Relaxed structures from a DFT study of the etch step (*O)2SiF2 + HF(g) + H2O(g) → (*O)SiF3 + *OH + H2O(g) (HF breaking the Si-O back bond, with H2O as the proton's relay; once the site has reacted with 2 HF) on bare α-quartz SiO2(0001), closed by siloxane bridges

They can include metastable forms, forms that only their symmetry keeps from distorting, and reference structures, such as a clean host or a free molecule. Many lattices were held, and may come from another functional. Learned potentials proposed many of the starting structures, and made any amorphous part.

A slab (3 F, 19 H, 78 O and 35 Si atoms), relaxed in r2SCAN+rVV10 with the first 56 atoms held:
135
Lattice="12.8783 0 0 -6.4392 11.153 0 0 0 25" pbc="T T F"
O 4.898 0.035 6
H 0.004 0.703 6.009
O 0.299 1.628 6
H 8.283 2.296 6.009
O 8.578 3.221 6
H 3.683 3.89 6.009
O 3.978 4.815 6
H -0.916 5.483 6.009
O -0.621 6.408 6
H 7.363 7.076 6.009
O 7.658 8.001 6
H 2.764 8.669 6.009
O 3.058 9.595 6
H -1.836 10.263 6.009
H 6.634 0.006 6.192
H 2.035 1.599 6.192
H 10.314 3.192 6.192
H 5.714 4.786 6.192
H 1.115 6.379 6.192
H -3.484 7.972 6.192
H 4.794 9.565 6.192
O 7.541 0.274 6.441
O 2.942 1.867 6.441
O -1.658 3.46 6.441
O 6.621 5.053 6.441
O 2.022 6.647 6.441
O -2.578 8.24 6.441
O 5.701 9.833 6.441
Si 4.106 0.968 7.098
Si -0.493 2.562 7.098
Si 7.786 4.155 7.098
Si 3.187 5.748 7.098
Si -1.413 7.341 7.098
Si 6.866 8.935 7.098
Si 2.267 10.528 7.098
O 9.677 0.513 7.697
O 5.077 2.107 7.697
O 0.478 3.7 7.697
O 8.757 5.293 7.697
O 4.157 6.887 7.697
O -0.442 8.48 7.697
O -5.042 10.073 7.697
O -0.869 1.538 8.291
O 7.41 3.131 8.291
O 2.81 4.724 8.291
O -1.789 6.317 8.291
O 6.49 7.911 8.291
O 1.891 9.504 8.291
O -2.709 11.097 8.291
Si 10.744 0.739 8.89
Si 6.144 2.333 8.89
Si 1.545 3.926 8.89
Si -3.054 5.519 8.89
Si 5.225 7.113 8.89
Si 0.625 8.706 8.89
Si -3.974 10.299 8.89
O 10.165 4.057 9.437
O 1.094 7.272 9.443
O -3.562 8.849 9.448
O 6.54 0.879 9.457
O 1.908 2.477 9.512
O 5.653 5.675 9.481
O 4.722 10.453 9.478
O 10.108 1.572 10.126
O 5.529 3.163 10.119
O 0.988 4.792 10.12
O -3.625 6.36 10.137
O 4.627 7.952 10.125
O 0.035 9.539 10.135
O -4.558 11.129 10.146
Si 10.324 3.072 10.692
Si 5.585 4.655 10.723
Si 0.982 6.288 10.707
Si -3.627 7.86 10.713
Si 4.634 9.443 10.729
Si 0.039 11.04 10.721
Si 1.896 1.461 10.758
O -1.064 3.318 11.24
H -0.443 2.558 11.313
O -0.358 6.465 11.599
O 7.737 0.258 11.667
O 3.124 1.814 11.733
O 4.301 4.784 11.701
O 6.885 4.895 11.66
O 2.215 6.575 11.714
O 7.937 7.96 11.66
O -2.386 8.231 11.68
O 3.329 9.536 11.687
O 5.888 9.777 11.695
O -1.261 11.138 11.689
O 0.585 1.536 11.753
O 9.334 3.386 11.925
H -0.669 4.053 12.61
Si -0.399 6.119 13.202
Si 7.889 0.323 13.283
Si 4.274 4.597 13.323
Si 7.041 5.003 13.272
Si 2.324 6.636 13.335
Si 7.915 7.776 13.278
Si -2.233 8.26 13.293
Si 3.284 9.372 13.313
Si 6.028 9.824 13.314
Si -1.274 10.976 13.316
Si 0.53 1.382 13.409
Si 3.268 1.881 13.355
O -0.297 4.539 13.389
Si 9.078 3.012 13.485
O 8.991 1.416 13.661
O 4.307 3.038 13.725
O 8.03 6.214 13.664
O 3.319 7.826 13.742
O -1.202 9.414 13.713
O -5.781 10.954 13.708
O -1.732 6.809 13.814
O 6.558 8.398 13.85
O 1.937 10.047 13.844
O 3.816 0.467 13.89
O 6.438 0.604 13.928
O 7.651 3.65 13.871
O 2.945 5.264 13.904
O 5.599 5.282 13.935
O 0.85 6.838 13.945
O -3.69 8.515 13.941
O -0.841 1.929 13.974
O 1.817 2.14 14.004
O 4.577 10.099 13.952
O 10.184 3.565 14.51
Si -1.531 2.707 15.24
H -2.661 6.254 15.519
H 8.759 6.105 15.923
F -0.434 3.547 15.97
F 10.824 1.549 16.156
O -3.23 6.136 16.295
H 9.938 4.755 16.887
F 10.116 3.845 17.175

A slab (3 F, 19 H, 78 O and 35 Si atoms), relaxed in r2SCAN+rVV10 with the first 56 atoms held:
135
Lattice="12.8783 0 0 -6.4392 11.153 0 0 0 25" pbc="T T F"
O 4.898 0.035 6
H 0.004 0.703 6.009
O 0.299 1.628 6
H 8.283 2.296 6.009
O 8.578 3.221 6
H 3.683 3.89 6.009
O 3.978 4.815 6
H -0.916 5.483 6.009
O -0.621 6.408 6
H 7.363 7.076 6.009
O 7.658 8.001 6
H 2.764 8.669 6.009
O 3.058 9.595 6
H -1.836 10.263 6.009
H 6.634 0.006 6.192
H 2.035 1.599 6.192
H 10.314 3.192 6.192
H 5.714 4.786 6.192
H 1.115 6.379 6.192
H -3.484 7.972 6.192
H 4.794 9.565 6.192
O 7.541 0.274 6.441
O 2.942 1.867 6.441
O -1.658 3.46 6.441
O 6.621 5.053 6.441
O 2.022 6.647 6.441
O -2.578 8.24 6.441
O 5.701 9.833 6.441
Si 4.106 0.968 7.098
Si -0.493 2.562 7.098
Si 7.786 4.155 7.098
Si 3.187 5.748 7.098
Si -1.413 7.341 7.098
Si 6.866 8.935 7.098
Si 2.267 10.528 7.098
O 9.677 0.513 7.697
O 5.077 2.107 7.697
O 0.478 3.7 7.697
O 8.757 5.293 7.697
O 4.157 6.887 7.697
O -0.442 8.48 7.697
O -5.042 10.073 7.697
O -0.869 1.538 8.291
O 7.41 3.131 8.291
O 2.81 4.724 8.291
O -1.789 6.317 8.291
O 6.49 7.911 8.291
O 1.891 9.504 8.291
O -2.709 11.097 8.291
Si 10.744 0.739 8.89
Si 6.144 2.333 8.89
Si 1.545 3.926 8.89
Si -3.054 5.519 8.89
Si 5.225 7.113 8.89
Si 0.625 8.706 8.89
Si -3.974 10.299 8.89
O 6.544 0.879 9.45
O 10.159 4.06 9.448
O -3.556 8.849 9.441
O 1.898 2.471 9.501
O 5.666 5.681 9.492
O 1.093 7.276 9.453
O 4.715 10.45 9.474
O 10.136 1.581 10.138
O 5.519 3.163 10.113
O 1.003 4.794 10.124
O -3.628 6.363 10.134
O 4.614 7.95 10.119
O 0.017 9.537 10.126
O -4.559 11.124 10.147
Si 10.363 3.083 10.704
Si 5.596 4.65 10.725
Si 0.991 6.287 10.714
Si -3.627 7.863 10.707
Si 4.627 9.44 10.726
Si 0.026 11.037 10.71
Si 1.882 1.459 10.751
O -1.028 3.367 11.234
H -0.405 2.61 11.312
O -0.347 6.45 11.616
O 5.165 0.001 11.674
O 7.728 0.235 11.656
O 0.566 1.529 11.736
O 3.11 1.827 11.722
O 4.316 4.795 11.707
O 6.903 4.846 11.662
O 2.224 6.576 11.719
O 7.941 7.978 11.655
O -2.379 8.228 11.67
O 3.325 9.539 11.685
O 5.882 9.763 11.691
O 9.4 3.39 11.966
H -0.694 4.038 12.739
Si -0.383 6.132 13.221
Si 7.883 0.305 13.269
Si 3.239 1.894 13.344
Si 4.292 4.597 13.327
Si 7.074 4.986 13.273
Si 2.344 6.64 13.338
Si 7.92 7.77 13.273
Si -2.233 8.282 13.28
Si 3.287 9.375 13.312
Si 6.029 9.814 13.308
Si -1.287 11 13.301
Si 0.497 1.378 13.396
Si 9.107 2.971 13.503
O -0.313 4.562 13.481
O 9.004 1.38 13.628
O 8.063 6.205 13.619
O 4.292 3.037 13.722
O 3.34 7.829 13.74
O -1.208 9.439 13.701
O -5.786 10.953 13.688
O -1.711 6.846 13.824
O 6.559 8.387 13.843
O 1.928 10.032 13.84
O 3.798 0.48 13.875
O 6.436 0.615 13.912
O -0.91 1.954 13.893
O 7.699 3.645 13.892
O 2.968 5.274 13.911
O 5.629 5.259 13.937
O -3.687 8.518 13.936
O 4.58 10.104 13.949
O 1.782 2.161 13.972
O 0.871 6.852 13.954
O 10.202 3.447 14.612
H 10.03 4.314 15.167
H -2.599 6.199 15.366
Si -1.302 2.286 15.475
O -2.962 5.531 15.973
F -0.097 1.404 16.103
F 10.365 1.495 16.116
F -0.929 3.635 16.243
H -2.281 5.402 16.646

A slab (3 F, 19 H, 78 O and 35 Si atoms), relaxed in r2SCAN+rVV10 with the first 56 atoms held:
135
Lattice="12.8783 0 0 -6.4392 11.153 0 0 0 25" pbc="T T F"
O 4.898 0.035 6
H 0.004 0.703 6.009
O 0.299 1.628 6
H 8.283 2.296 6.009
O 8.578 3.221 6
H 3.683 3.89 6.009
O 3.978 4.815 6
H -0.916 5.483 6.009
O -0.621 6.408 6
H 7.363 7.076 6.009
O 7.658 8.001 6
H 2.764 8.669 6.009
O 3.058 9.595 6
H -1.836 10.263 6.009
H 6.634 0.006 6.192
H 2.035 1.599 6.192
H 10.314 3.192 6.192
H 5.714 4.786 6.192
H 1.115 6.379 6.192
H -3.484 7.972 6.192
H 4.794 9.565 6.192
O 7.541 0.274 6.441
O 2.942 1.867 6.441
O -1.658 3.46 6.441
O 6.621 5.053 6.441
O 2.022 6.647 6.441
O -2.578 8.24 6.441
O 5.701 9.833 6.441
Si 4.106 0.968 7.098
Si -0.493 2.562 7.098
Si 7.786 4.155 7.098
Si 3.187 5.748 7.098
Si -1.413 7.341 7.098
Si 6.866 8.935 7.098
Si 2.267 10.528 7.098
O 9.677 0.513 7.697
O 5.077 2.107 7.697
O 0.478 3.7 7.697
O 8.757 5.293 7.697
O 4.157 6.887 7.697
O -0.442 8.48 7.697
O -5.042 10.073 7.697
O -0.869 1.538 8.291
O 7.41 3.131 8.291
O 2.81 4.724 8.291
O -1.789 6.317 8.291
O 6.49 7.911 8.291
O 1.891 9.504 8.291
O -2.709 11.097 8.291
Si 10.744 0.739 8.89
Si 6.144 2.333 8.89
Si 1.545 3.926 8.89
Si -3.054 5.519 8.89
Si 5.225 7.113 8.89
Si 0.625 8.706 8.89
Si -3.974 10.299 8.89
O 6.547 0.88 9.45
O 10.219 4.054 9.406
O 4.726 10.442 9.449
O 1.926 2.476 9.491
O 5.642 5.667 9.464
O 1.017 7.256 9.476
O -3.548 8.86 9.467
O 10.151 1.579 10.132
O 5.542 3.165 10.128
O 0.968 4.762 10.136
O -3.625 6.357 10.137
O 4.608 7.944 10.119
O 0.028 9.544 10.128
O -4.586 11.138 10.136
Si 1.866 1.474 10.746
Si 10.27 3.095 10.699
Si 5.572 4.664 10.719
Si 0.956 6.259 10.739
Si -3.603 7.855 10.721
Si 4.64 9.442 10.703
Si 0.041 11.043 10.714
H -0.46 2.965 11.383
O -1.294 3.425 11.55
O 5.917 9.741 11.647
O 5.182 0.01 11.682
O 7.745 0.235 11.657
O 0.545 1.644 11.724
O 3.101 1.799 11.727
O 4.274 4.785 11.684
O 6.842 4.973 11.668
O -0.342 6.325 11.705
O 2.22 6.609 11.688
O 7.975 7.968 11.68
O -2.343 8.193 11.681
O 3.353 9.584 11.675
O 9.08 3.349 11.758
Si 7.917 0.352 13.266
Si 3.267 1.896 13.341
Si 4.253 4.624 13.308
Si 7.005 5.037 13.282
Si -0.357 6.114 13.33
Si 2.356 6.698 13.305
Si 7.949 7.769 13.297
Si -2.2 8.272 13.293
Si 3.336 9.422 13.299
Si 6.085 9.825 13.255
Si -1.256 11.005 13.308
Si 0.538 1.404 13.358
Si 8.997 3.064 13.354
O 9.004 1.473 13.597
O -5.715 10.968 13.583
O 4.289 3.067 13.713
O 8.037 6.208 13.672
O 3.383 7.867 13.699
O -1.183 9.442 13.7
O 7.567 3.643 13.84
H -1.052 4.084 13.764
O -0.227 4.608 13.835
O 6.595 8.419 13.849
O 3.838 0.497 13.894
O 6.465 0.62 13.918
O 2.926 5.305 13.88
O 5.561 5.329 13.936
O -1.694 6.852 13.878
O 0.901 6.946 13.936
O -3.655 8.519 13.947
O 2.007 10.102 13.864
O 4.647 10.147 13.916
O 1.811 2.16 13.988
O -0.803 1.856 14.124
O 10.171 3.741 14.215
H 9.961 4.406 14.944
H -2.574 6.227 15.564
Si 11.717 1.829 15.698
F 10.265 1.346 16.005
O -2.96 5.5 16.077
F -0.173 0.832 16.405
F -0.962 3.228 16.385
H -2.274 5.24 16.704

A slab (3 F, 19 H, 78 O and 35 Si atoms), relaxed in r2SCAN+rVV10 with the first 56 atoms held:
135
Lattice="12.8783 0 0 -6.4392 11.153 0 0 0 25" pbc="T T F"
O 4.898 0.035 6
H 0.004 0.703 6.009
O 0.299 1.628 6
H 8.283 2.296 6.009
O 8.578 3.221 6
H 3.683 3.89 6.009
O 3.978 4.815 6
H -0.916 5.483 6.009
O -0.621 6.408 6
H 7.363 7.076 6.009
O 7.658 8.001 6
H 2.764 8.669 6.009
O 3.058 9.595 6
H -1.836 10.263 6.009
H 6.634 0.006 6.192
H 2.035 1.599 6.192
H 10.314 3.192 6.192
H 5.714 4.786 6.192
H 1.115 6.379 6.192
H -3.484 7.972 6.192
H 4.794 9.565 6.192
O 7.541 0.274 6.441
O 2.942 1.867 6.441
O -1.658 3.46 6.441
O 6.621 5.053 6.441
O 2.022 6.647 6.441
O -2.578 8.24 6.441
O 5.701 9.833 6.441
Si 4.106 0.968 7.098
Si -0.493 2.562 7.098
Si 7.786 4.155 7.098
Si 3.187 5.748 7.098
Si -1.413 7.341 7.098
Si 6.866 8.935 7.098
Si 2.267 10.528 7.098
O 9.677 0.513 7.697
O 5.077 2.107 7.697
O 0.478 3.7 7.697
O 8.757 5.293 7.697
O 4.157 6.887 7.697
O -0.442 8.48 7.697
O -5.042 10.073 7.697
O -0.869 1.538 8.291
O 7.41 3.131 8.291
O 2.81 4.724 8.291
O -1.789 6.317 8.291
O 6.49 7.911 8.291
O 1.891 9.504 8.291
O -2.709 11.097 8.291
Si 10.744 0.739 8.89
Si 6.144 2.333 8.89
Si 1.545 3.926 8.89
Si -3.054 5.519 8.89
Si 5.225 7.113 8.89
Si 0.625 8.706 8.89
Si -3.974 10.299 8.89
O 10.176 4.057 9.431
O 1.091 7.272 9.444
O -3.56 8.851 9.45
O 6.547 0.882 9.46
O 1.898 2.476 9.516
O 5.656 5.673 9.47
O 4.72 10.451 9.474
O 10.105 1.569 10.125
O 5.525 3.164 10.116
O 0.993 4.793 10.122
O -3.619 6.363 10.138
O 4.623 7.948 10.126
O 0.041 9.541 10.135
O -4.567 11.131 10.142
Si 10.327 3.07 10.684
Si 5.584 4.657 10.715
Si 0.983 6.288 10.709
Si -3.62 7.864 10.718
Si 4.636 9.44 10.722
Si 0.048 11.041 10.723
Si 1.892 1.46 10.764
O -1.061 3.301 11.238
H -0.447 2.535 11.333
O -0.355 6.449 11.604
O 7.752 0.252 11.668
O 3.138 1.806 11.72
O 4.297 4.798 11.687
O 6.881 4.901 11.652
O 2.215 6.588 11.714
O 7.944 7.969 11.665
O -2.38 8.238 11.683
O 3.34 9.538 11.692
O 5.893 9.775 11.683
O -1.247 11.14 11.693
O 0.594 1.536 11.779
O 9.325 3.388 11.906
H -0.659 4.056 12.58
Si -0.411 6.112 13.211
Si 7.902 0.332 13.282
Si 3.293 1.889 13.339
Si 4.282 4.604 13.308
Si 7.041 5.015 13.265
Si 2.319 6.627 13.336
Si 7.935 7.766 13.286
Si -2.226 8.253 13.302
Si 3.294 9.364 13.312
Si 6.053 9.817 13.293
Si -1.264 10.972 13.319
Si 0.563 1.384 13.446
O -0.312 4.523 13.384
Si 9.059 3.031 13.465
O 8.049 6.205 13.642
O 9.001 1.432 13.661
O 4.341 3.043 13.695
O -1.195 9.413 13.719
O -5.77 10.95 13.701
O 7.622 3.638 13.846
O -1.732 6.806 13.807
O 3.312 7.822 13.753
O 6.571 8.395 13.85
O 3.83 0.476 13.888
O 6.452 0.6 13.931
O 2.947 5.255 13.893
O 5.597 5.307 13.922
O -3.683 8.528 13.942
O 1.969 10.066 13.86
O -0.826 1.944 13.983
O 1.847 2.175 13.987
O 0.849 6.819 13.952
O 4.602 10.074 13.962
O 10.159 3.616 14.482
Si -1.503 2.808 15.167
F -0.581 3.749 15.998
F 10.717 1.798 16.198
F 0.581 1.086 16.258
H 5.238 9.77 16.286
H 0.039 0.339 16.548
O 5.386 10.454 16.95
H 4.613 11.03 16.882

A slab (3 F, 19 H, 78 O and 35 Si atoms), relaxed in r2SCAN+rVV10 with the first 56 atoms held:
135
Lattice="12.8783 0 0 -6.4392 11.153 0 0 0 25" pbc="T T F"
O 4.898 0.035 6
H 0.004 0.703 6.009
O 0.299 1.628 6
H 8.283 2.296 6.009
O 8.578 3.221 6
H 3.683 3.89 6.009
O 3.978 4.815 6
H -0.916 5.483 6.009
O -0.621 6.408 6
H 7.363 7.076 6.009
O 7.658 8.001 6
H 2.764 8.669 6.009
O 3.058 9.595 6
H -1.836 10.263 6.009
H 6.634 0.006 6.192
H 2.035 1.599 6.192
H 10.314 3.192 6.192
H 5.714 4.786 6.192
H 1.115 6.379 6.192
H -3.484 7.972 6.192
H 4.794 9.565 6.192
O 7.541 0.274 6.441
O 2.942 1.867 6.441
O -1.658 3.46 6.441
O 6.621 5.053 6.441
O 2.022 6.647 6.441
O -2.578 8.24 6.441
O 5.701 9.833 6.441
Si 4.106 0.968 7.098
Si -0.493 2.562 7.098
Si 7.786 4.155 7.098
Si 3.187 5.748 7.098
Si -1.413 7.341 7.098
Si 6.866 8.935 7.098
Si 2.267 10.528 7.098
O 9.677 0.513 7.697
O 5.077 2.107 7.697
O 0.478 3.7 7.697
O 8.757 5.293 7.697
O 4.157 6.887 7.697
O -0.442 8.48 7.697
O -5.042 10.073 7.697
O -0.869 1.538 8.291
O 7.41 3.131 8.291
O 2.81 4.724 8.291
O -1.789 6.317 8.291
O 6.49 7.911 8.291
O 1.891 9.504 8.291
O -2.709 11.097 8.291
Si 10.744 0.739 8.89
Si 6.144 2.333 8.89
Si 1.545 3.926 8.89
Si -3.054 5.519 8.89
Si 5.225 7.113 8.89
Si 0.625 8.706 8.89
Si -3.974 10.299 8.89
O 10.186 4.058 9.426
O 1.088 7.269 9.439
O -3.552 8.852 9.446
O 6.543 0.879 9.456
O 1.902 2.478 9.52
O 5.646 5.672 9.476
O 4.726 10.457 9.482
O 10.098 1.57 10.119
O 5.526 3.163 10.116
O 0.981 4.79 10.12
O -3.626 6.361 10.136
O 4.632 7.955 10.126
O 0.039 9.538 10.136
O -4.564 11.131 10.144
Si 10.306 3.07 10.681
Si 5.575 4.655 10.724
Si 0.979 6.287 10.705
Si -3.625 7.863 10.711
Si 4.642 9.445 10.733
Si 0.046 11.04 10.721
Si 1.894 1.46 10.764
H -0.464 2.541 11.324
O -1.093 3.296 11.272
O -0.362 6.455 11.599
O 7.746 0.254 11.665
O 3.125 1.805 11.737
O 4.274 4.776 11.684
O 6.858 4.905 11.671
O 2.207 6.587 11.711
O 7.944 7.99 11.657
O -2.379 8.223 11.678
O 3.339 9.535 11.693
O 5.895 9.785 11.698
O -1.252 11.136 11.691
O 0.586 1.54 11.773
O 9.285 3.386 11.882
H -0.674 4.056 12.583
Si -0.402 6.114 13.201
Si 7.903 0.326 13.281
Si 4.268 4.605 13.309
Si 7.023 5.016 13.294
Si 2.32 6.632 13.333
Si 7.926 7.761 13.274
Si -2.232 8.255 13.29
Si 3.295 9.366 13.318
Si 6.04 9.813 13.317
Si -1.262 10.971 13.317
Si 0.552 1.38 13.428
Si 3.289 1.884 13.355
Si 9.03 3.026 13.443
O -0.309 4.528 13.379
O 9.004 1.428 13.649
O 8.07 6.197 13.597
O 4.323 3.045 13.715
O 3.316 7.82 13.745
O -1.198 9.408 13.715
O -5.781 10.954 13.724
O 7.595 3.619 13.831
O -1.731 6.804 13.817
O 6.568 8.386 13.845
O 3.832 0.469 13.894
O 6.452 0.597 13.929
O 2.924 5.249 13.886
O 5.571 5.326 13.914
O 0.845 6.832 13.947
O -3.683 8.511 13.944
O 1.955 10.055 13.85
O -0.799 1.941 14.044
O 1.839 2.139 14.016
O 4.59 10.09 13.958
O 10.153 3.629 14.43
Si -1.533 2.839 15.17
H -2.654 6.061 15.453
F -0.573 3.783 15.964
F 10.744 1.85 16.233
F 7.369 5.352 16.206
H 8.305 5.533 16.279
O -3.008 5.823 16.324
H -2.721 6.517 16.925

A slab (3 F, 19 H, 78 O and 35 Si atoms), relaxed in r2SCAN+rVV10 with the first 56 atoms held:
135
Lattice="12.8783 0 0 -6.4392 11.153 0 0 0 25" pbc="T T F"
O 4.898 0.035 6
H 0.004 0.703 6.009
O 0.299 1.628 6
H 8.283 2.296 6.009
O 8.578 3.221 6
H 3.683 3.89 6.009
O 3.978 4.815 6
H -0.916 5.483 6.009
O -0.621 6.408 6
H 7.363 7.076 6.009
O 7.658 8.001 6
H 2.764 8.669 6.009
O 3.058 9.595 6
H -1.836 10.263 6.009
H 6.634 0.006 6.192
H 2.035 1.599 6.192
H 10.314 3.192 6.192
H 5.714 4.786 6.192
H 1.115 6.379 6.192
H -3.484 7.972 6.192
H 4.794 9.565 6.192
O 7.541 0.274 6.441
O 2.942 1.867 6.441
O -1.658 3.46 6.441
O 6.621 5.053 6.441
O 2.022 6.647 6.441
O -2.578 8.24 6.441
O 5.701 9.833 6.441
Si 4.106 0.968 7.098
Si -0.493 2.562 7.098
Si 7.786 4.155 7.098
Si 3.187 5.748 7.098
Si -1.413 7.341 7.098
Si 6.866 8.935 7.098
Si 2.267 10.528 7.098
O 9.677 0.513 7.697
O 5.077 2.107 7.697
O 0.478 3.7 7.697
O 8.757 5.293 7.697
O 4.157 6.887 7.697
O -0.442 8.48 7.697
O -5.042 10.073 7.697
O -0.869 1.538 8.291
O 7.41 3.131 8.291
O 2.81 4.724 8.291
O -1.789 6.317 8.291
O 6.49 7.911 8.291
O 1.891 9.504 8.291
O -2.709 11.097 8.291
Si 10.744 0.739 8.89
Si 6.144 2.333 8.89
Si 1.545 3.926 8.89
Si -3.054 5.519 8.89
Si 5.225 7.113 8.89
Si 0.625 8.706 8.89
Si -3.974 10.299 8.89
O 10.197 4.055 9.418
O 1.083 7.269 9.444
O 6.54 0.877 9.453
O 1.912 2.481 9.518
O 5.641 5.668 9.47
O -3.562 8.852 9.455
O 4.73 10.455 9.475
O 10.101 1.568 10.119
O 5.535 3.162 10.123
O 0.97 4.784 10.119
O -3.619 6.36 10.139
O 4.634 7.953 10.127
O 0.031 9.538 10.133
O -4.568 11.137 10.142
Si 10.284 3.072 10.679
Si 5.574 4.658 10.721
Si 0.973 6.282 10.709
Si -3.62 7.862 10.723
Si 4.649 9.446 10.727
Si 0.038 11.037 10.715
Si 1.892 1.466 10.765
H -0.484 2.579 11.343
O -1.151 3.302 11.347
O -0.358 6.442 11.61
O 7.746 0.247 11.653
O 3.128 1.8 11.739
O 4.282 4.776 11.692
O 6.858 4.931 11.664
O 2.215 6.579 11.703
O 7.947 7.965 11.67
O -2.377 8.235 11.684
O 3.345 9.547 11.685
O 5.904 9.784 11.691
O -1.248 11.146 11.697
O 0.586 1.571 11.772
O 9.203 3.372 11.834
H -0.667 4.061 12.667
Si -0.395 6.125 13.224
Si 7.908 0.32 13.261
Si 4.266 4.606 13.316
Si 7.02 5.032 13.279
Si 2.325 6.64 13.325
Si 7.933 7.77 13.293
Si -2.224 8.247 13.303
Si 3.309 9.37 13.309
Si 6.052 9.827 13.309
Si -1.262 10.966 13.321
Si 0.554 1.399 13.43
Si 3.291 1.884 13.356
Si 9.017 3.04 13.409
O -0.247 4.542 13.423
O 8.982 1.442 13.644
O 4.329 3.045 13.718
O 8.04 6.208 13.652
O 3.335 7.823 13.727
O -1.19 9.41 13.716
O -5.769 10.969 13.703
O 7.589 3.637 13.841
O -1.727 6.804 13.81
O 1.97 10.062 13.849
O 3.843 0.477 13.906
O 6.462 0.597 13.934
O 2.929 5.259 13.89
O 5.575 5.314 13.934
O 0.86 6.864 13.941
O 6.573 8.405 13.852
O -3.679 8.531 13.94
O 4.598 10.106 13.947
O 1.847 2.149 14.018
O -0.787 1.943 14.072
O 10.179 3.638 14.335
Si -1.586 2.829 15.165
H 7.084 1.862 15.888
F -0.669 3.728 16.047
F 10.617 1.78 16.133
H 8.401 1.315 16.473
O 7.694 1.952 16.63
H 8.462 3.365 16.84
F 9.03 4.127 16.909

A slab (3 F, 19 H, 78 O and 35 Si atoms), relaxed in r2SCAN+rVV10 with the first 56 atoms held:
135
Lattice="12.8783 0 0 -6.4392 11.153 0 0 0 25" pbc="T T F"
O 4.898 0.035 6
H 0.004 0.703 6.009
O 0.299 1.628 6
H 8.283 2.296 6.009
O 8.578 3.221 6
H 3.683 3.89 6.009
O 3.978 4.815 6
H -0.916 5.483 6.009
O -0.621 6.408 6
H 7.363 7.076 6.009
O 7.658 8.001 6
H 2.764 8.669 6.009
O 3.058 9.595 6
H -1.836 10.263 6.009
H 6.634 0.006 6.192
H 2.035 1.599 6.192
H 10.314 3.192 6.192
H 5.714 4.786 6.192
H 1.115 6.379 6.192
H -3.484 7.972 6.192
H 4.794 9.565 6.192
O 7.541 0.274 6.441
O 2.942 1.867 6.441
O -1.658 3.46 6.441
O 6.621 5.053 6.441
O 2.022 6.647 6.441
O -2.578 8.24 6.441
O 5.701 9.833 6.441
Si 4.106 0.968 7.098
Si -0.493 2.562 7.098
Si 7.786 4.155 7.098
Si 3.187 5.748 7.098
Si -1.413 7.341 7.098
Si 6.866 8.935 7.098
Si 2.267 10.528 7.098
O 9.677 0.513 7.697
O 5.077 2.107 7.697
O 0.478 3.7 7.697
O 8.757 5.293 7.697
O 4.157 6.887 7.697
O -0.442 8.48 7.697
O -5.042 10.073 7.697
O -0.869 1.538 8.291
O 7.41 3.131 8.291
O 2.81 4.724 8.291
O -1.789 6.317 8.291
O 6.49 7.911 8.291
O 1.891 9.504 8.291
O -2.709 11.097 8.291
Si 10.744 0.739 8.89
Si 6.144 2.333 8.89
Si 1.545 3.926 8.89
Si -3.054 5.519 8.89
Si 5.225 7.113 8.89
Si 0.625 8.706 8.89
Si -3.974 10.299 8.89
O 10.168 4.057 9.436
O 1.092 7.272 9.442
O -3.561 8.849 9.446
O 6.539 0.878 9.455
O 1.907 2.477 9.511
O 5.652 5.674 9.479
O 4.724 10.454 9.477
O 10.107 1.573 10.126
O 5.529 3.164 10.119
O 0.986 4.792 10.119
O -3.625 6.36 10.137
O 4.629 7.952 10.125
O 0.034 9.538 10.133
O -4.557 11.129 10.146
Si 10.324 3.073 10.691
Si 5.584 4.655 10.722
Si 0.98 6.288 10.707
Si -3.628 7.861 10.711
Si 4.636 9.443 10.729
Si 0.038 11.039 10.719
Si 1.896 1.461 10.758
O -1.065 3.316 11.243
H -0.444 2.557 11.315
O -0.361 6.463 11.598
O 7.737 0.257 11.663
O 3.124 1.816 11.733
O 4.301 4.785 11.701
O 6.883 4.899 11.66
O 2.213 6.575 11.712
O 7.936 7.962 11.657
O -2.389 8.232 11.679
O 3.331 9.538 11.685
O 5.891 9.776 11.695
O -1.262 11.138 11.686
O 0.585 1.535 11.755
O 9.331 3.389 11.921
H -0.67 4.052 12.61
Si -0.401 6.119 13.202
Si 7.89 0.323 13.279
Si 4.274 4.598 13.323
Si 7.041 5.004 13.272
Si 2.322 6.635 13.334
Si 7.915 7.772 13.275
Si -2.234 8.259 13.292
Si 3.285 9.371 13.311
Si 6.029 9.823 13.314
Si -1.274 10.975 13.313
Si 0.533 1.381 13.411
Si 3.27 1.883 13.354
O -0.297 4.538 13.389
Si 9.072 3.013 13.479
O 8.993 1.416 13.652
O 4.311 3.039 13.722
O 8.034 6.212 13.659
O 3.321 7.824 13.737
O -1.203 9.413 13.711
O -5.78 10.954 13.71
O -1.737 6.806 13.809
O 6.558 8.396 13.849
O 1.937 10.047 13.839
O 3.816 0.467 13.887
O 6.439 0.605 13.923
O 7.643 3.644 13.863
O 2.942 5.263 13.899
O 5.599 5.285 13.936
O 0.848 6.84 13.943
O -3.691 8.512 13.94
O 4.578 10.1 13.95
O -0.837 1.93 13.977
O 1.819 2.143 14.004
O 10.178 3.568 14.504
Si -1.542 2.706 15.234
H -2.729 6.245 15.471
F -0.463 3.551 15.983
F 10.801 1.551 16.146
H 8.795 6.332 16.181
O -3.146 6.187 16.345
H 9.937 4.765 16.906
F 10.06 3.846 17.186
